Computed values

Crystal & Space group & Method & Bulk modulus [GPa] \\
\hline
Y2AsBi & P4/mmm & r²SCAN & 68 \\
Be$_{8}$HfTa$_{3}$ & No. 69 & PET-OMat-S (machine-learned potential) & 154 \\